First-principles data

Within RPBE//rev-vdW-DF2, surface-bound CO on the (321) facet of molybdenum (lateral cell area: 1.11 nm²) (remark: the surface itself rearranges; at best metastable in rev-vdW-DF2) is found to have an E_ads per adsorbate at 17.1 nm⁻² (average, negative = bound) of -0.79 eV.